[r2SCAN] tetragonal Rh3Ir [I4/mmm]: interfacial work of adhesion to the α-alumina (0001) surface, computed with r2SCAN = 1.47 J/m2, specific interfacial energy with the (0001) face of α-alumina calculated using r2SCAN = 2.77 J/m2, wetting ratio Wa/Wc on α-Al₂O₃(0001) from the r2SCAN meta-GGA = 0.31